Formula	Space group	Case	Method	Remark	Theoretical width of the largest electronic gap close to E_F [eV]	Theoretical E_LUMO − E_HOMO [eV]
MgCd4Hg3S8	No. 156	Sb dopant on a Hg site (site 3 of 3), site fraction 1/9	r2SCAN+D3(BJ)	doubtful: the moment doesn't fit the electron count, so bands are partly filled on this k-mesh	0.854	0.000